{"compound": "SiO2 on Si(001) under 1.5% biaxial tension", "system": "O atom (bonded to 2 Si at 1.62 to 1.69 Å with an angle of 120°; 3.3 Å from the defect's centre; 0.5 Å into the Si from the interface) at a Si dangling bond (backed by three Si, a model of the Pb1 centre) (charge +1; 1.4 Å into the Si from the interface) in a stack", "method": "HSE06", "remark": "one small model of the interface", "IAO partial charge on O in the ground state [e]": -0.88}
{"compound": "HfO₂/SiO₂/Si(001) structure with nitridation of the SiO₂ layer", "system": "O atom (bonded to 2 Si at 1.61 to 1.64 Å with an angle of 129°; 3.1 Å into the amorphous SiO2 from the Si/SiO2 interface at the channel's lower face) in a stack", "method": "HSE06", "remark": "one small model of the interface", "IAO partial charge on O in the ground state [e]": -0.91}